| Formula | Theory | Remark | Adsorption energy referenced to the isolated gas-phase atom (negative if bound) [eV] |
|---|---|---|---|
| lone cobalt adatom on a pseudomorphic W monolayer film on Ta(110) | r2SCAN+rVV10 | this method missed its lab check on metal adatoms; the added element's arrangement is assumed | -4.432 |
| single molybdenum atom on the (100) face of silver | RPBE | the same calculation in r2SCAN+rVV10 missed its lab check on metal adatoms | -1.642 |
| single ruthenium atom on the (10$\bar{1}$0) face of cobalt | r2SCAN+rVV10 | this method missed its lab check on metal adatoms | -5.481 |
| single tungsten atom on the (100) face of molybdenum | RPBE | the same calculation in r2SCAN+rVV10 missed its lab check on metal adatoms | -7.008 |
| lone Mo adatom on the In-alloyed Cu(100) surface, with In in 25% of top-layer sites | r2SCAN+rVV10 | this method missed its lab check on metal adatoms; the adatom is metastable, as it's lower once it enters or rearranges the surface; the adatom is partly embedded, or the surface buckles under it; functionals disagree on its spin; the added element's arrangement is assumed | -2.547 |
| Zr_1 on monolayer MoS$_{2}$ | DFT (PBEsol) | the same calculation in r2SCAN+rVV10 missed its lab check on metal adatoms; the adatom is metastable, as it's lower once it enters or rearranges the surface | -3.685 |
| single copper atom on the (111) face of iridium | r2SCAN+rVV10 | this method missed its lab check on metal adatoms | -3.656 |
| lone Ru ad-atom directly on MgO(100), with no layer in between | rev-vdW-DF2 | the same calculation in r2SCAN+rVV10 missed its lab check on metal adatoms | -1.437 |
| single ruthenium adatom on ruthenium (0001) with platinum on a quarter of the top-layer lattice sites | DFT (PBEsol) | the same calculation in r2SCAN+rVV10 missed its lab check on metal adatoms; the added element's arrangement is assumed | -6.233 |
| lone Mo adatom on the Ru-alloyed W(110) surface, with Ru in 25% of top-layer sites | RPBE | the same calculation in r2SCAN+rVV10 missed its lab check on metal adatoms; the added element's arrangement is assumed | -4.924 |
| isolated Cu adatom on Rh(111) covered with 0.25 ML of S | RPBE | the same calculation in r2SCAN+rVV10 missed its lab check on metal adatoms; the added element's arrangement is assumed | -2.440 |
| lone manganese adatom on otherwise adsorbate-free β-Si$_{3}$N$_{4}$(0001) | DFT (PBEsol) | the same calculation in r2SCAN+rVV10 missed its lab check on metal adatoms; the surface is metastable, as it has a lower form | -4.788 |